Calculated properties

Compound & Case & Functional & Remark & Result \\
\hline
the aqueous oxidation of the Si-H bond of Si(BH3⁻)(SiH3)(OH)-H (a cluster model of silicon with boron) by HO2⁻ & 3 further explicit waters, etchant at 1 mol/L, multistep oxidation & DLPNO-CCSD(T)/CBS//B3LYP-D4 plus ωB97M-V/SMD solvation & this method missed its lab check; the change with temperature is unreliable; continuum solvation is poor at so high a charge & log10 of the per-bond transition state theory rate in s⁻¹ at 80 °C in 1 M etchant -1.2 \\
the aqueous cleavage of the Si-O bond of Si(OSiH3)(CH3)2-OSiH3 (a cluster model of a low-k organosilicate) by HF with H3O⁺ & 3 further explicit waters, etchant at 1 mol/L, its parts already together, direct path with no adduct & ωB97M-V/C-PCM//B3LYP-D4 & this method missed its lab check; the change with temperature is unreliable & log10 of the Eyring rate constant per bond (s⁻¹) at 80 °C and 1 M preassociated etchant -1.7 \\
the aqueous oxidation of the Ge-H bond of GeH(GeH3)2-H (a cluster model of germanium) by H2O2 & 4 further explicit waters, etchant at 1 mol/L, one-step oxidation & PBE0-D3(BJ)/SMD//B3LYP-D4 & this method missed its lab check; the change with temperature is unreliable; B3LYP-D4 and ωB97M-V disagree, so the saddle may be misplaced; ωB97M-V's barriers for Ge and SiGe are far above those from measured etch rates & log10 of the per-bond transition state theory rate in s⁻¹ at 80 °C in 1 M etchant -6.9 \\
Si–H bond-breaking reaction of Si(GeH3)3–H, a cluster model for SiGe, with OH⁻(aq) & 3 added explicit waters, c(etchant) = 1 mol/L, along the associative path & r²SCAN-D4/SMD//B3LYP-D4 & this method missed its lab check; the change with temperature is unreliable & log10 of the per-bond transition state theory rate in s⁻¹ at 80 °C in 1 M etchant 0.2 \\
the aqueous cleavage of the Si-N bond of Si(NH2)3-NHBH2 (a cluster model of SiBN) by F⁻ & 3 further explicit waters, etchant at 1 mol/L, associative path & PBE0-D3(BJ)/SMD//B3LYP-D4 & this method missed its lab check; the change with temperature is unreliable; ωB97M-V's Si-N barriers are far below those from measured etch rates & log10 of the per-bond transition state theory rate in s⁻¹ at 80 °C in 1 M etchant -5.1 \\
the aqueous cleavage of the Si-Ge bond of Si(GeH3)2F-GeH3 (a cluster model of SiGe) by F⁻ & 3 further explicit waters, etchant at 1 mol/L, associative path & r²SCAN-D4/SMD//B3LYP-D4 & this method missed its lab check; the change with temperature is unreliable; ωB97M-V's barriers for Ge and SiGe are far above those from measured etch rates & log10 of the per-bond transition state theory rate in s⁻¹ at 80 °C in 1 M etchant 4.1 \\
hydrolytic cleavage of the silicon–carbon bond in Si(OH)3-CH2SiH3 (a molecular model for SiC or SiCO) by liquid water & no further explicit waters, etchant at 1 mol/L, direct path with no adduct & PBE0-D3(BJ)/SMD//B3LYP-D4 & this method missed its lab check; the change with temperature is unreliable & log10 of the pseudo-first-order Eyring rate constant per bond in s⁻¹ at 80 °C in pure water -17.1; log10 of the pseudo-first-order Eyring rate constant per bond in s⁻¹ at 160 °C in pure water -12.5 \\
wet-etch reaction in which liquid water breaks the Si-Si bond of silicon modeled as a SiH2(OH)-SiH3 cluster & 3 additional explicit water molecules, pure water, direct pathway without an adduct & r²SCAN-D4/SMD//B3LYP-D4 & this method missed its lab check; the change with temperature is unreliable & log10 of the pseudo-first-order Eyring rate constant per bond in s⁻¹ at 80 °C in pure water -3.0; log10 of the pseudo-first-order Eyring rate constant per bond in s⁻¹ at 160 °C in pure water -1.4 \\
aqueous cleavage of the Ti-N bond of Ti(OOH)(OH)2-NHTi(OH)3 (a cluster model of titanium nitride in peroxide) by HF & 3 extra explicit H2O, [etchant] = 1 M, incoming ligand coordinates to the metal first & PBE0-D3(BJ)/SMD//B3LYP-D4 & this method missed its lab check; the change with temperature is unreliable; the metal has fewer neighbors than in many solids, so may react far more easily than its film; the metal may hold too few waters; ωB97M-V's barriers on metals are below measured ones; forms with a further bridge, which can be much lower, were left out & log10 of the per-bond transition state theory rate in s⁻¹ at 80 °C in 1 M etchant 8.0 \\
aqueous acid attack by H3O⁺ on cluster-modeled SiO2 (Si(OSiH3)2Cl-OSiH3) with hydrolytic Si-O bond rupture & 3 added explicit waters, c(etchant) = 1 mol/L, along the associative path & ωB97M-V/C-PCM//B3LYP-D4 & this method missed its lab check; the change with temperature is unreliable; a lower path may exist; probably too high, as the hydronium must stay beside the bond & log10 of the per-bond transition state theory rate in s⁻¹ at 80 °C in 1 M etchant -6.5; log10 of the per-bond transition state theory rate in s⁻¹ at 160 °C in 1 M etchant -4.8 \\
the aqueous cleavage of the Si-Si bond of SiH2(SiH3)-SiH3 (a cluster model of silicon) by F⁻ & 3 further explicit waters, etchant at 1 mol/L, associative path & ωB97M-V/C-PCM//B3LYP-D4 & this method missed its lab check; the change with temperature is unreliable; rough, as its top isn't a saddle & log10 of the per-bond transition state theory rate in s⁻¹ at 80 °C in 1 M etchant -2.5 \\
aqueous-phase scission of the scandium–oxygen bond in Sc(OH)2(H2O)-OSc(OH)2(H2O) (a molecular model for Sc2O3) by the HF2⁻ ion & 3 extra explicit H2O, [etchant] = 1 M, incoming ligand coordinates to the metal first & r²SCAN-D4/SMD//B3LYP-D4 & this method missed its lab check; the change with temperature is unreliable; the metal has fewer neighbors than in many solids, so may react far more easily than its film; the metal may hold too few waters; ωB97M-V's barriers on metals are below measured ones; forms with a further bridge, which can be much lower, were left out & log10 of the per-bond transition state theory rate in s⁻¹ at 80 °C in 1 M etchant 6.0 \\
the aqueous cleavage of the Ti-N bond of Ti(OOH)(OH)2-NHTi(OH)3 (a cluster model of titanium nitride in peroxide) by water & 3 further explicit waters, in pure water, hydrolysis & r²SCAN-D4/SMD//B3LYP-D4 & this method missed its lab check; the change with temperature is unreliable; the metal has fewer neighbors than in many solids, so may react far more easily than its film; the metal may hold too few waters; ωB97M-V's barriers on metals are below measured ones; forms with a further bridge, which can be much lower, were left out & log10 of the pseudo-first-order Eyring rate constant per bond in s⁻¹ at 80 °C in pure water 10.0; log10 of the pseudo-first-order Eyring rate constant per bond in s⁻¹ at 160 °C in pure water 9.6 \\
the aqueous cleavage of the Si-C bond of Si(OH)3-CH2SiH3 (a cluster model of SiC or SiCO) by OH⁻ & no further explicit waters, etchant at 1 mol/L, associative path & LC-ωPBE-D3(BJ)/SMD//B3LYP-D4 & this method missed its lab check; the change with temperature is unreliable; with so few waters the separated reactants lie too high, so the etchant seems too reactive & log10 of the per-bond transition state theory rate in s⁻¹ at 80 °C in 1 M etchant -1.4 \\
the aqueous cleavage of the Si-Si bond of Si(SiH3)F2-SiH3 (a cluster model of silicon) by F⁻ with NH4⁺ & 3 further explicit waters, etchant at 1 mol/L, its parts already together, associative path & PBE0-D3(BJ)/SMD//B3LYP-D4 & this method missed its lab check; the change with temperature is unreliable & log10 of the Eyring rate constant per bond (s⁻¹) at 80 °C and 1 M preassociated etchant 2.0 \\
aqueous acid attack by H3O⁺ on cluster-modeled InAs (In(OH)2(H2O)-AsH2) with hydrolytic In-As bond rupture & hydrolytic pathway, 1 M etchant, 3 added explicit waters & r²SCAN-D4/SMD//B3LYP-D4 & this method missed its lab check; the change with temperature is unreliable; the metal has fewer neighbors than in many solids, so may react far more easily than its film; the metal may hold too few waters; ωB97M-V's barriers on metals are below measured ones & log10 of the per-bond transition state theory rate in s⁻¹ at 80 °C in 1 M etchant -0.9; log10 of the per-bond transition state theory rate in s⁻¹ at 160 °C in 1 M etchant 1.6 \\
oxidation of the Ge–Si bond in the SiGe cluster model GeHF2-SiH3 by HO2⁻ in water & with 3 extra water molecules treated explicitly, 1 mol L⁻¹ etchant, oxidation via a multistep mechanism & r²SCAN-D4/SMD//B3LYP-D4 & this method missed its lab check; the change with temperature is unreliable; ωB97M-V's barriers for Ge and SiGe are far above those from measured etch rates & log10 of the per-bond transition state theory rate in s⁻¹ at 80 °C in 1 M etchant 5.9 \\
aqueous cleavage of the Si-F bond of Si(OSiH3)3-F (a cluster model of fluorinated SiO2) by OH⁻ & 3 added explicit waters, c(etchant) = 1 mol/L, along the associative path & PBE0-D3(BJ)/SMD//B3LYP-D4 & this method missed its lab check; the change with temperature is unreliable; rough, as its top isn't a saddle & log10 of the per-bond transition state theory rate in s⁻¹ at 80 °C in 1 M etchant 4.1 \\
the aqueous cleavage of the B-O bond of B(OH)2-OPO(OH)2 (a cluster model of borophosphosilicate glass) by water & 3 further explicit waters, in pure water, associative path & r²SCAN-D4/SMD//B3LYP-D4 & this method missed its lab check; the change with temperature is unreliable & log10 of the pseudo-first-order Eyring rate constant per bond in s⁻¹ at 80 °C in pure water 8.6; log10 of the pseudo-first-order Eyring rate constant per bond in s⁻¹ at 160 °C in pure water 9.4 \\
hydrolysis of Si(OSiH3)2(OH)–OSiH3 (a cluster mimicking SiO2) at the Si–O bond promoted by NH3(aq) & 3 added explicit waters, c(etchant) = 1 mol/L, along the associative path & r²SCAN-D4/SMD//B3LYP-D4 & this method missed its lab check; the change with temperature is unreliable & log10 of the per-bond transition state theory rate in s⁻¹ at 80 °C in 1 M etchant 3.8 \\
hydrolysis of Si(OSiH3)F2–OSiH3 (a cluster mimicking SiO2) at the Si–O bond promoted by H2SO4(aq) & associative mechanism, 3 additional explicit waters, preformed etchant complex at 1 mol/L & LC-ωPBE-D3(BJ)/SMD//B3LYP-D4 & this method missed its lab check; the change with temperature is unreliable & log10 of the Eyring rate constant per bond (s⁻¹) at 80 °C and 1 M preassociated etchant 1.8; log10 of the Eyring rate constant per bond (s⁻¹) at 160 °C and 1 M preassociated etchant 1.9 \\
F⁻ attack on Si(OH)3-Cl in water with cleavage of the Si–Cl bond & 3 added explicit waters, c(etchant) = 1 mol/L, along the associative path & ωB97M-V/C-PCM//B3LYP-D4 & this method missed its lab check; the change with temperature is unreliable & log10 of the per-bond transition state theory rate in s⁻¹ at 80 °C in 1 M etchant 8.4 \\
Si-Si bond oxidation in an aqueous medium with HO2⁻ as the oxidant (silicon represented by a Si(SiH3)(OH)2-SiH3 cluster) & with 3 extra water molecules treated explicitly, 1 mol L⁻¹ etchant, oxidation via a multistep mechanism & ωB97M-V/C-PCM//B3LYP-D4 & this method missed its lab check; the change with temperature is unreliable & log10 of the per-bond transition state theory rate in s⁻¹ at 80 °C in 1 M etchant 8.3 \\
hydrolysis of Si(OH)2F–OSiH3 (a cluster mimicking SiO2) at the Si–O bond promoted by H3PO4(aq) & 3 added explicit waters, c(etchant) = 1 mol/L, along the associative path & ωB97M-V/C-PCM//B3LYP-D4 & this method missed its lab check; the change with temperature is unreliable & log10 of the per-bond transition state theory rate in s⁻¹ at 80 °C in 1 M etchant 1.8; log10 of the per-bond transition state theory rate in s⁻¹ at 160 °C in 1 M etchant 1.6 \\
H3PO4-assisted hydrolysis of the Si–N bond in SiH3-NHSiH3 (a cluster model of H-rich nitride or polysilazane) in aqueous solution & 3 added explicit waters, c(etchant) = 1 mol/L, along the associative path & PBE0-D3(BJ)/SMD//B3LYP-D4 & this method missed its lab check; the change with temperature is unreliable; ωB97M-V's Si-N barriers are far below those from measured etch rates & log10 of the per-bond transition state theory rate in s⁻¹ at 80 °C in 1 M etchant 3.7; log10 of the per-bond transition state theory rate in s⁻¹ at 160 °C in 1 M etchant 3.7 \\
Si-H bond oxidation by H2O2 in water (SiGe cluster model Si(GeH3)2(OH)-H) & with 3 extra water molecules treated explicitly, 1 mol L⁻¹ etchant, oxidation via a multistep mechanism & ωB97M-V/C-PCM//B3LYP-D4 & this method missed its lab check; the change with temperature is unreliable & log10 of the per-bond transition state theory rate in s⁻¹ at 80 °C in 1 M etchant -5.9 \\
aqueous cleavage of the Si-O bond of Si-OH at a corner of the cage Si4O6, whose other corners bear H (a cluster model of SiO2) by H3PO4 & 3 added explicit waters, c(etchant) = 1 mol/L, along the associative path & r²SCAN-D4/SMD//B3LYP-D4 & this method missed its lab check; the change with temperature is unreliable & log10 of the per-bond transition state theory rate in s⁻¹ at 80 °C in 1 M etchant 4.0; log10 of the per-bond transition state theory rate in s⁻¹ at 160 °C in 1 M etchant 3.7 \\
aqueous cleavage of the Si-O bond of Si(C2H5)(OH)2-OSiH3 (a cluster model of a low-k film or a silane's monolayer) by HF2⁻ & 3 added explicit waters, c(etchant) = 1 mol/L, along the associative path & LC-ωPBE-D3(BJ)/SMD//B3LYP-D4 & this method missed its lab check; the change with temperature is unreliable; a lower path may exist & log10 of the per-bond transition state theory rate in s⁻¹ at 80 °C in 1 M etchant 0.7 \\
the aqueous cleavage of the Ge-Ge bond of GeH2(GeH3)-GeH3 (a cluster model of germanium) by HF with acetic acid & 3 further explicit waters, etchant at 1 mol/L, its parts already together, direct path with no adduct & r²SCAN-D4/SMD//B3LYP-D4 & this method missed its lab check; the change with temperature is unreliable; ωB97M-V's barriers for Ge and SiGe are far above those from measured etch rates & log10 of the Eyring rate constant per bond (s⁻¹) at 80 °C and 1 M preassociated etchant -11.1 \\
breaking of the Si-O bond in a cluster model of SiO2, Si(OH)F2-OSiH3, on reaction with H3PO4 in the aqueous phase & 3 added explicit waters, c(etchant) = 1 mol/L, along the associative path & PBE0-D3(BJ)/SMD//B3LYP-D4 & this method missed its lab check; the change with temperature is unreliable & log10 of the per-bond transition state theory rate in s⁻¹ at 80 °C in 1 M etchant 4.0; log10 of the per-bond transition state theory rate in s⁻¹ at 160 °C in 1 M etchant 3.7 \\
hydrolytic cleavage of the silicon–carbon bond in Si(CH2SiH3)2(OH)-CH2SiH3 (a molecular model for SiC or SiCO) by liquid water & 3 additional explicit water molecules, pure water, direct pathway without an adduct & PBE0-D3(BJ)/SMD//B3LYP-D4 & this method missed its lab check; the change with temperature is unreliable & log10 of the pseudo-first-order Eyring rate constant per bond in s⁻¹ at 80 °C in pure water -14.9; log10 of the pseudo-first-order Eyring rate constant per bond in s⁻¹ at 160 °C in pure water -11.2 \\
the aqueous cleavage of the Ge-H bond of GeH(GeH3)2-H (a cluster model of germanium) by F⁻ & 2 further explicit waters, etchant at 1 mol/L, direct path with no adduct & r²SCAN-D4/SMD//B3LYP-D4 & this method missed its lab check; the change with temperature is unreliable; ωB97M-V's barriers for Ge and SiGe are far above those from measured etch rates & log10 of the per-bond transition state theory rate in s⁻¹ at 80 °C in 1 M etchant -10.3 \\